With HSEsol, we obtain for the (001) surface of LaGa3 (space group C2/m) (film 6.9 angstroms in thickness) (remark: doubtful: it includes the strain energy of another functional's geometry) a surface energy of 1.21 J/m^2.